* ordered Sr0.5Ca0.5HfO3(001) surface (#137): r²SCAN+rVV10 surface formation energy 1.60 J/m^2